Computed values

| compound | space group | case | method | remark | result |
|---|---|---|---|---|---|
| α-quartz silicon(IV) oxide | P3221 | Be(Si), charge -2, atom: O with 1 Si at 1.55 Å and 1 Be at 1.64 Å, 1.6 Å from the defect | DFT-r2SCAN | - | ground-state Bader charge of O -1.60 e; Δq_Bader(O) relative to the pristine bulk 0.02 e |
| amorphous 5:1:6 indium-gallium-zinc oxide | - | O atom (bonded to 3 In and 1 Zn; 3.79 Å from the defect) at interstitial H (charge +1; as a hydroxyl; nearest metals Zn at 2.2 Å, Zn at 2.3 Å, Zn at 2.4 Å, In at 2.8 Å and In at 2.9 Å) | HSE06 on r2SCAN geometries | such values missed their lab check; a learned potential made the glass | ¹⁷O C_Q 3.28 MHz |